{"formula": "one Y atom on free-standing monolayer 1H-WS2 with two neighbouring S vacancies in the upper face", "case": "where it lands from above", "xc": "r²SCAN+rVV10", "Y Bader charge [e]": 1.58, "m_Hirshfeld(Y) [μB]": 0.26, "net spin magnetization [μB]": 1, "r_min(Y–W) [angstrom]": 2.89, "r_min(Y–S) [angstrom]": 2.93}
{"formula": "uncovered (111) face of Y₂O₃ in its bixbyite form", "case": "surface Y atom (bonded to 5 O, and to O of the adsorbate; 1.0 Å below the adsorbate-free surface's top heavy atom) beside reacted MoO2Cl2 (split into ClMoO2 (on O and Y) and Cl (on Y)), adsorbed at an areal density of 0.52/nm²", "xc": "r²SCAN on r²SCAN+rVV10 geometries", "remark": "other products may be lower", "Y Bader charge (ground state) [e]": 2.20, "net Bader charge of the core-ionized yttrium atom, core-hole charge included [e]": 2.51}
{"formula": "monoclinic HZO", "sg": "Pc", "case": "yttrium incorporated on the zirconium sublattice, polar orthorhombic phase, Hf and Zr in alternate (001) planes, charge -1, atom: Y with 7 O at 2.15 to 2.35 Å, part of the defect", "xc": "r²SCAN", "net Bader charge on Y in the ground state [e]": 2.24}
{"formula": "amorphous Si₄O₅N₂ with one added Y atom", "case": "charge state 0, averaged over cells", "xc": "r²SCAN", "remark": "a learned potential made the glass; charge or spin leaves the guest in some cells", "Bader atomic charge of Y at the TS of the hop [e]": 1.85, "total magnetisation at the diffusion saddle point [μB]": 1, "NN distance of Y (migration transition state, TS) [angstrom]": 2.20, "E_strain(TS) of the amorphous host, migration [eV]": 7.72}
{"formula": "single Y atom on freestanding pristine monolayer 1H-TaS₂", "case": "where the atom settles on the sheet", "xc": "rev-vdW-DF2", "Y Bader charge [e]": 1.76, "m_Hirshfeld(Y) [μB]": 0.00, "net spin magnetization [μB]": 0, "r_min(Y–S) [angstrom]": 2.46, "r_min(Y–Ta) [angstrom]": 3.49}
{"formula": "Y on W's site in amorphous WN", "case": "mean over sites", "xc": "r²SCAN", "remark": "a learned potential made the glass", "Y Bader charge [e]": 1.84, "Bader atomic volume of Y [Å^3]": 12.2, "magnetic moment per Y atom [μB]": 0.0, "distance from Y to its nearest neighbor [angstrom]": 2.23}
{"formula": "one Y atom on free-standing monolayer 1T-PtSe2 with one Se vacancy in the upper face", "case": "where it lands from above", "xc": "r²SCAN+rVV10", "Y Bader charge [e]": 1.78, "m_Hirshfeld(Y) [μB]": 0.12, "net spin magnetization [μB]": 1, "r_min(Y–Pt) [angstrom]": 2.63}
{"formula": "amorphous InGaZnO₄ with one added Y atom", "case": "q = +3, average of the lowest-energy sites of the cells", "xc": "r²SCAN", "remark": "a learned potential made the glass", "Y Bader charge [e]": 2.28, "net spin magnetization [μB]": 0}
{"formula": "lone Y atom on free-standing defective graphene with a two-atom vacancy", "case": "where the atom settles on the sheet", "xc": "r²SCAN+rVV10", "Y Bader charge [e]": 1.79, "m_Hirshfeld(Y) [μB]": 0.10, "net spin magnetization [μB]": 1, "r_min(Y–C) [angstrom]": 2.25}
{"formula": "amorphous Ru₅₀Ta₅₀ with one added Y atom", "case": "inserted into the largest voids, then relaxed, average over sites", "xc": "r²SCAN", "remark": "a learned potential made the glass", "Q_B(Y), relaxed site [e]": 1.47, "Bader volume of Y at its equilibrium site [Å^3]": 13.5, "atomic magnetic moment of Y at a local energy minimum [μB]": 0.0, "relaxed NN distance around Y [angstrom]": 2.68}
{"formula": "single Y atom on free-standing ML 1H-MoTe₂ with one empty Te column", "case": "where the atom settles on the sheet", "xc": "r²SCAN+rVV10", "Y Bader charge [e]": 1.52, "m_Hirshfeld(Y) [μB]": 0.05, "net spin magnetization [μB]": 1, "r_min(Y–Mo) [angstrom]": 2.83, "r_min(Y–Te) [angstrom]": 3.22}
{"formula": "an extra Y atom in hydrogenated amorphous silicon carbonitride (SiCN:H) with 39% H", "case": "charge +3, mean over cells' lowest sites", "xc": "r²SCAN", "remark": "the glass is a bond-switching model", "Y Bader charge [e]": 2.11, "net spin magnetization [μB]": 0}
{"formula": "α-cristobalite SiO2(101) with 4.9 single silanols per nm²", "case": "Y atom (bonded to 15 C, and to O of the surface) of intact adsorbed YCp3, coverage 0.61 per nm²", "xc": "r²SCAN on r²SCAN+rVV10 geometries", "Y Bader charge (ground state) [e]": 1.98, "net Bader charge of the core-ionized yttrium atom, core-hole charge included [e]": 2.04, "number of electrons gained by the adsorbate on core-hole formation from Bader analysis, which overestimates the charge transfer": 0.09}
{"formula": "single Y atom on freestanding 1H-MoS₂ monolayer with two adjacent S vacancies in the top S layer", "case": "landing site when arriving from above", "xc": "r²SCAN+rVV10", "Y Bader charge [e]": 1.63, "m_Hirshfeld(Y) [μB]": 0.20, "net spin magnetization [μB]": 1, "r_min(Y–S) [angstrom]": 2.89, "r_min(Y–Mo) [angstrom]": 2.90}
{"formula": "GaSb", "sg": "F-43m", "case": "Y on Ga's site at the antiphase boundary on (110), charge 0", "xc": "r²SCAN (VASP)", "yttrium Bader net charge at the nearest site to the fault plane [e]": 1.6, "distance from Y on the site closest to the fault plane to its nearest Ga neighbor [angstrom]": 2.783, "off-center displacement of Y at the site closest to the fault plane [angstrom]": 0.22, "Bader charge of Y far from the fault [e]": 1.7, "shortest Y–Sb bond length far from the fault [angstrom]": 2.937, "off-site shift Δr(Y) at a site remote from the fault [angstrom]": 0.05}